Simulation summary

## reaction NiCp(NO)* → Ni(cyclo[CCHCHCHCH])(NO)* + H* on Si-terminated NiSi2(111) precovered with 15.6 Si per nm², surface cell area 1.15 nm²
rev-vdW-DF2 results
remark: this method missed its lab check on clean surfaces' barriers; the surface itself rearranges
activation energy (Ea) relative to the adsorbed reactant state: 1.93 eV
saddle-point energy with respect to the gaseous reactant: 0.53 eV
transition-state energy relative to that on the clean surface, both referenced to the gas phase: 0.80 eV